r2SCAN+rVV10 predicts that AsBaS3 in No. 14 has a shortest As–S bond length of 2.14 Å and a shortest Ba–S bond length of 3.21 Å.

r2SCAN shifted to the HSE06 gap gives O6PbRa2Te in No. 225 a direct absorption onset at α = 10 μm⁻¹ of 4.02 eV, a 589 nm absorption coefficient due to k-conserving transitions of 0.00 per μm and a maximum theoretical PV efficiency for a 0.5-micrometer-thick absorber (direct absorption only) of 0.0 %.

r2SCAN predicts that BaRhZn2 in No. 166 has a spectral width of the hyperbolic regime of 0.00 eV and a mean imaginary part of the interband dielectric function from 800 to 2500 nm of 26.

r2SCAN gives Nb3C2 in R-3c a bulk modulus K of 267 GPa.